Computed values

DFT (PBEsol) gives In2Ga2Sb3As in R3m a volume per atom of 30.1 Å3/atom. r2SCAN meta-GGA predicts that cubic Rh3Au in #221 has an electronic DOS in a window of about ±0.2 eV centered on the Fermi energy of 1.983 states/eV per atom, an avg. Fermi velocity vF of 2.895 10⁵ m/s, a G_Hill of 87.10 GPa, an isotropic Young's modulus in the Voigt–Reuss–Hill (VRH) scheme of 233.2 GPa, an elastic stiffness c11 of 319.8 GPa and an elastic stiffness c12 of 201.6 GPa. OFR2 predicts that trigonal Nb2Pt2Se5Te3 in #156 has an electronic DOS in a window of about ±0.4 eV centered on the Fermi energy of 0.486 states/eV per atom. rev-vdW-DF2 gives trigonal InGa7Te3Se5 in #156 (-3% (0001) biaxial strain) a volume per atom of 26.5 Å3/atom. evGW@r2SCAN gives rhombohedral Al3PO7 in #160 a computed E_gap of 9.26 eV. r2SCAN0 gives monoclinic Sn3SeTe2 in #15 (-0.8% (001) biaxial strain) a computed E_gap of 0.34 eV. EAM (force field) gives tetragonal TiAl2 in #141 (-2.4% (100) biaxial strain) a total energy per atom referenced to zero strain of 11.93 meV per atom and a direction-averaged in-plane stress σip (positive for tension) of -5.044 GPa. PBEsol+DMFT predicts that trigonal Nb3TeS5 in #157 (at the lattice parameters of Zr3TeS5) has a computed E_gap of 0.00 eV. WC predicts that tetragonal HfAu4 in #87 (at the lattice parameters of TiAu4) has a computed E_gap of 0.00 eV. DFT (PBEsol) predicts that tetragonal Gd2Pt5Si2 in #123 has a volume per atom of 17.0 Å3/atom. r2SCAN meta-GGA gives a 2D sheet of In2Si2P3Br3 (remark: doubtful) an E_vac − E_CBM of 4.04 eV. HSE06 hybrid DFT predicts that trigonal PbAg2C2O6 in #147 has a computed smallest direct gap of 4.484 eV.